Calculated properties

With SevenNet-0 (machine-learned potential), we obtain for K2HfCl2I4 (space group C2/m) a formation enthalpy of -1.58 eV per atom.

Calculations on AgGaP₂Se₆ (space group C2, #5) with HSE06+D3(BJ) yield a formation enthalpy of -0.28 eV per atom.

With PET-OMAD-S (machine-learned potential), we obtain for CsCd2GaSe4 (space group I-42m) a formation enthalpy of -0.65 eV per atom.

Calculations on RhPt₅ (space group C2/m, #12) with LDA yield a formation enthalpy of 0.00 eV per atom.

With HSE06, we obtain for Ti₂WC₂ (space group R3m, #160) a formation enthalpy of -0.76 eV per atom.

With PET-OMat-S (machine-learned potential), we obtain for MgZn₃S₄ (space group P3m1, #156) a formation enthalpy of -0.96 eV per atom.

Calculations on Nb₆WAl (space group Pm3̄, #200) with PET-MAD-S 1.6 (machine-learned potential) yield a formation enthalpy of -0.09 eV per atom.

With MACE-MPA-0 (machine-learned potential), we obtain for Zr₄In₂BN (space group P3̄m1, #164) a formation enthalpy of -0.76 eV per atom.